First-principles data

An In atom (neighbours O at 2.07, 2.08, 2.09, 2.20 and 2.23 Å; nearest metal Ga at 2.95 Å; 3.64 Å from the defect) at interstitial H (charge +1; as a hydroxyl; nearest metals In at 2.4 Å, In at 2.6 Å, Ga at 2.7 Å, In at 3.1 Å and In at 3.3 Å) in amorphous In-Ga-Zn oxide (In:Ga:Zn = 2:2:1) was studied in LAK on r2SCAN geometries (remark: such values missed their lab check, which had only other elements; a learned potential made the glass; includes a lasting rearrangement of the glass), where its ¹¹⁵In nuclear quadrupole coupling constant (C_Q) equals 185 MHz and its quadrupolar asymmetry parameter ηQ equals 0.75.

Within ωB97X-D3(BJ), the gas-phase reaction MoOCl4 + SiF(OH)(OSiH3)2 → MoO(OSiF(OSiH3)2)Cl3 + HCl (second reactant: a molecular model of a silanol beside a fluoride; surface modeled: silica) is found to have a singlet TS entropy relative to isolated reactants (T = 298 K, p = 1 bar) of -217.3 J/(mol K) and a ΔE_ZPE (singlet TS minus separated reactants) of -6.6 kJ mol⁻¹.

an isolated neutral Te–I atom pair (ΔE = E_pair − ΣE_atom, lowest electronic state identified) was studied in scalar-relativistic Hartree-Fock (remark: not checked against measurements), where its E_int at R = 2.4 Å equals -0.116 eV.

the surface step BHOC(CH3)(CHC(CH3)(O))* → BOC(CH3)(CHC(CH3)(O))* + H* on the Ir(111) surface was studied in harmonic transition-state theory on r2SCAN+rVV10//rev-vdW-DF2 (remark: the same calculation in rev-vdW-DF2 missed its lab check on barriers; no saddle, as the path falls straight to the products), where its log10(kf/s⁻¹) at 200 °C equals 12.8, its log10(kf/s⁻¹) at 300 °C equals 12.7, its log10(kf/s⁻¹) at 400 °C equals 12.6 and its log10 of the reverse rate coefficient in s⁻¹ per surface site at 300 °C, for unit coverages of the reacting species equals 5.0.

Within PBEsol, LuNiGa (space group Pnma) (r2SCAN structure, axes b < a < c) is found to have a Fermi velocity averaged over the Fermi surface of 4.13 ×10⁵ m/s.

A Sb(Ga) center in zincblende GaAs was studied in DD-RSH-CAM (remark: spin-orbit coupling matters here, and is left out), where its (2+/1+) defect level above the top of the valence band equals 0.81 eV, its (2+/1+) defect level below the bottom of the conduction band equals 0.76 eV, its (1+/0) defect level above the top of the valence band equals 1.10 eV and its (1+/0) defect level below the bottom of the conduction band equals 0.47 eV.

An O atom (bonded to 2 In, 1 Ga and 1 Zn; 3.47 Å from the defect) at interstitial H (charge +1; as a hydroxyl; nearest metals Zn at 2.2 Å, Ga at 2.3 Å, In at 2.4 Å, In at 2.6 Å and Zn at 2.7 Å) in InGaZnO4 in the amorphous state was studied in HSE06 on r2SCAN geometries (remark: such values missed their lab check; a learned potential made the glass), where its C_Q(¹⁷O) equals -1.68 MHz.

CF2CO adsorbed on Ru(0001) was studied in optB88-vdW//rev-vdW-DF2 (remark: the same calculation in rev-vdW-DF2 missed its lab check on binding energies), where its harmonic ΔG_ads at 200 °C, 10 Pa equals -1.82 eV, its harmonic ΔG_ads at 300 °C, 10 Pa equals -1.53 eV and its harmonic ΔG_ads at 400 °C, 10 Pa equals -1.24 eV.

Within r2SCAN+rVV10, the reaction Cl* + H* → HCl(g) (recombinative desorption) at the two atoms of one dimer (Si-Cl and Si-H) on H-terminated Si(001)-(2×1) apart from the reaction site, with one subsurface C atom directly below the reaction site (slab model with a 2.36 nm² lateral cell) (remark: not checked against measurements) is found to have a reaction energy to the separated products of 3.16 eV, an energy of reaction to the adsorbed products (desorption not included) of 2.87 eV and a desorption energy of the gaseous product of 0.29 eV.

the reaction Co(iPr-dad)* → Co(CH3CH(CH3)NCHCHNC(CH3)CH3)* + H* on Al/Co-terminated CoAl(110) (iPr-dad: 1,4-diisopropyl-1,4-diazabutadiene) was studied in rev-vdW-DF2, where its TS C···H distance (bond cleavage) equals 1.57 angstrom, its absolute value of the transition-state imaginary frequency, frozen slab equals 470 cm⁻¹, its q_ads(TS), net Bader charge equals -1.10 e and its ZPE difference between transition state and initial state equals -0.10 eV.

Within PBEsol, wurtzite Al0.67Sc0.33N with 2.08% Ca on the cation sublattice and 2.08% O on the anion sublattice (zero stress, one Al31Sc16CaN47O SQS supercell, coherent switching path through the planar layered-hexagonal structure) (remark: the same calculation in r2SCAN+rVV10 missed its lab check; real films switch at far lower fields) is found to have a forward intrinsic coercive field (maximum-slope estimate from the switching path) of 8.7 MV/cm and an intrinsic Ec from the steepest slope of the path (backward) of 9.0 MV/cm.

Sc,Mo-codoped polar orthorhombic ZrO2 (Pca2₁) with 6.25% Sc and 3.12% Mo on the cation sites (no applied stress, random alloy modelled by one Zr29Sc2MoO64 SQS, single-domain, axis convention: 1 the longest axis, 3 parallel to P on the fluorite-referenced branch) was studied in r2SCAN (remark: not checked against measurements), where its second-order elastic constant C11 equals 294 GPa, its second-order elastic constant C22 equals 363 GPa, its second-order elastic constant C33 equals 362 GPa, its second-order elastic constant C23 equals 111 GPa, its second-order elastic constant C13 equals 74 GPa and its second-order elastic constant C12 equals 103 GPa.

Within DD-RSH-CAM, a Na(i) center in anatase (TiO2) is found to have a r_min(Na–O), charge state q = +1 of 2.05 angstrom.

Cr_S in free-standing monolayer 2H-WS2 was studied in HSE06 (remark: a hybrid suits the metal reservoir poorly; a lower bound, as the guest's own compounds aren't counted; not checked against measurements), where its E^f(q = 0) at the W-rich limit, Cr chemical potential set by bulk bcc Cr equals 2.29 eV and its E^f(q = 0) at the S-rich limit, Cr chemical potential set by bulk bcc Cr equals 3.67 eV.

Within ωB97X-D3(BJ), the gas-phase reaction CH3CH2OH + cyclo[NHSiH2NHSiH2] → CH3CH2OSiH2NHSiH2NH2 (second reactant: a molecular model of a silazane ring of two Si; surface modeled: silicon nitride) (remark: a structure keeps a stray imaginary mode) is found to have a length of the reacting Si–N bond in the second reactant of 1.73 angstrom, a Mayer bond order of the reacting Si-N bond in the second reactant of 1.05 and a Si Hirshfeld charge (reaction site, second reactant) of 0.42 e.

HF-modified GaN(0001) (1.9 HF adsorbed per nm², top Ga initially 75% OH-capped and 25% H2O-capped) (periodic surface cell, 1.05 nm² in area) was studied in r2SCAN+rVV10 (remark: the polar slab has an unscreened field; the starting surface has a lower form), where its vacuum level offset between the modified and unmodified surfaces (modified minus unmodified), referenced to the bulk-like region of the slab equals 0.48 eV.